{"formula": "AgHS", "sg": "#39", "case": "phosphorus dopant on a sulfur site, 1 in 8", "xc": "HSE06+D3(BJ)", "remark": "doubtful", "total magnetic moment per cell [Bohr magnetons]": 0.251, "largest local spin magnetic moment μ_spin [Bohr magnetons]": 0.135}
{"formula": "U2SiGeO8", "sg": "I-4", "case": "N substituting for O (next to 1 Ge), 12.5% N", "xc": "r2SCAN", "total magnetic moment per cell [Bohr magnetons]": 3, "largest local spin magnetic moment μ_spin [Bohr magnetons]": 1.776}